formula; space group; case; functional; remark; result
Cr4Al13Si4; F-43m; compare: mixture; RPBE; -; band gap in RPBE 0.00 eV
Nb3Cu2; I4/mmm; (112) surface; DFT-PBEsol; -; surface energy 2.35 J/m2
Al2BiAs; P-4m2; -; HSE06 with spin-orbit coupling where it matters, averaged at 300 K, over all directions; -; mean hole mass in HSE06 0.15 mₑ
Mg3Ta2Al18; Fd-3m, cubic; -; DFT (r2SCAN); -; net moment 0.00 μB/atom
wurtzite zinc oxide; P63mc, hexagonal; Ni incorporated on the Zn sublattice (Ni_Zn); the study of a defect in HSE06 (in r2SCAN's lattice, along one configuration coordinate); -; "width of the defect's emission band at half its height, at 300 K, by HSE06 0.68 eV; defect's Huang-Rhys factor, by HSE06 13.6"
corundum-type Mg4Ta2O9; -; Na interstitial (Na_i); r2SCAN, against HSE06's band edges; -; "defect's donor level, below the conduction-band bottom 1.03 eV; defect's deepest level, from the nearer band edge 1.03 eV"
CrCd4Zn3Sn8Sb16; I-4, tetragonal; -; hybrid DFT (HSE06); -; calculated band gap 0.00 eV
KNaO; P4/nmm, tetragonal; -; DD-r2SCANH; -; calculated band gap 5.79 eV
PbTi2SnO6(001) slab; P4mm, tetragonal; -; DFT (r2SCAN); may be polar; surface energy 0.65 J/m2
SrCa2Ti2O7(100) slab; Cmc21, orthorhombic; -; DFT (r2SCAN); -; surface energy 0.96 J/m2
face-centered cubic cobalt; -; P interstitial (P_i); DFT (r2SCAN); -; "binding energy of one added P atom -2.69 eV; volume that one added P atom takes up 15.6 Å³; change of the cell's net moment with one P atom added -2.61 μB"
Sr12Mn6O23; P-1, triclinic; -; r2SCAN+U+rVV10; -; "density 5.40 g/cm³; energy above competing phases 5 meV/atom"